First-principles data

We ran r²SCAN+U on Fe9F31 (P1, No. 1) and found that its ρ_calc is 3.43 g/cm^3 and its decomposition energy ΔEd (compound minus competing phases) is 42 meV atom⁻¹.
Measurements on ZnTe (F-43m) find a density of 5.51 g/cm³ (300 K) and a cohesive energy of 2.28 eV per atom (printed per chemical bond, four bonds per atom pair). When ZnTe (Pnma, No. 62) is calculated with r²SCAN, the ρ_calc is 5.43 g/cm^3 and the energy of cohesion is 2.32 eV/atom.